Formula; Symmetry; System; expt.; Method; Surface energy γ [J m⁻²]
(001) O₇P₂Pt surface; P2₁/c, no. 14; a half layer of O termination above O, P, PO₂, a half layer of O and O; -; r²SCAN; 1.45
DyFe2SiC; Cmcm; (112) surface, ending in Fe over Si; -; r²SCAN; 1.79
Pt2ZnAl; P4/mmm; (102) surface, ending in Pt2ZnAl over Pt2ZnAl; -; r²SCAN; 1.28
La3PdAl3Ge2; P-62m; (10-10) surface, ending in La over Ge; -; r²SCAN; 0.92
(01-1) AgBSe₂ surface; P-1, no. 2; Se termination above B and Ag; -; r2SCAN+rVV10; 0.27
(011) HNaO₄Se surface; P2₁/c, no. 14; O termination above O and O; -; r²SCAN; 0.25
(110) olivine GeMn₂O₄ surface; -; 2 O termination above GeO; -; r2SCAN+U; 1.34
(10-11) InMg₃ surface; P6₃/mmc, no. 194; MgIn termination above 2 Mg; -; r²SCAN; 0.72
Ca2MnPt3Ge4; P-4m2; (112) surface, ending in PtGe over Ca2MnPtGe2; -; r²SCAN; 0.94
(001) AsCdGeP surface; I2₁2₁2₁, no. 24; a half layer of As termination above CdGe; -; r²SCAN; 0.69
Ba3NF3; P21/m; (001) surface, ending in F over Ba; -; r²SCAN; 0.36
Hf3Ga2Sb; Pbcm; (100) surface, ending in Sb over Hf; -; r²SCAN; 1.25
Pt3Ga; I4/mcm; (101) surface, ending in Pt over PtGa; -; r²SCAN; 1.64
(101) CaSiSr surface; Pnma, no. 62; SrSi termination above Sr; -; r²SCAN; 0.77
(101) C₄NbTi₄ surface; I4/m, no. 87; Ti termination above C and Ti; -; r²SCAN; 2.74
(101) GeOSc surface; P4/nmm, no. 129; GeO termination above Sc; -; r²SCAN; 0.87
(001) K₂PdSe₂ surface; Immm, no. 71; K termination above PdSe₂; -; r2SCAN+rVV10; 0.52
CaV4O10; Pmm2; (010) surface, ending in half a plane of O over VO; -; r²SCAN; 0.51
(100) MoNaO₅Sb surface; P2₁/c, no. 14; Sb termination above O; -; r²SCAN; 0.44
(10-10) Ba₃Mn₂O₉W surface; P-3m1, no. 164; a half layer of O termination above BaMnO, 2 O and BaWO; -; r²SCAN; 1.03
(100) AgPdPtZn surface; P4mm, no. 99; a half layer of PdPt termination above AgZn; -; r²SCAN; 1.58
(100) O₅TaV surface; Pnma, no. 62; O termination above V; -; r²SCAN; 0.61
(10-1) N₆ScZr₅ surface; C2/m, no. 12; N6ScZr5 termination above N6ScZr5; -; r²SCAN; 1.59
(31-1) Ag₂Mg₃Y₂ surface; C2/m, no. 12; Ag termination above Y; -; r²SCAN; 1.00
(001) NbO₂ surface; C2/m, no. 12; O termination above Nb; -; r²SCAN; 0.85
(301) Co₅Ni₄ surface; I4/mmm, no. 139; Co₅Ni₄ termination above Co₅Ni₄; -; r²SCAN; 2.27
(100) CoFe₅Ge₆ surface; P2/m, no. 10; a half layer of Fe termination above FeGe₃; -; r²SCAN; 1.49
1T-HfTe2; P-3m1; (0001) surface, ending in Te over Hf; -; r2SCAN+rVV10; 0.17
(101) Gd2S3-type O₃Y₂ surface; -; Y termination above O; O3Y2 (cubic, Ia-3): mean surface energy = 1.66 J/m² (surface enthalpy); r²SCAN; 1.28
MgCr6P4; P-6m2; (11-20) surface, ending in P over 2 Cr; -; r²SCAN; 1.53
(100) GaZn₅Zr₆ surface; Immm, no. 71; GaZn5Zr6 termination above GaZn5Zr6; -; r²SCAN; 1.76
(10-11) Bi₂O₆Sr surface; P-31m, no. 162; O termination above O and Bi; -; r²SCAN; 0.78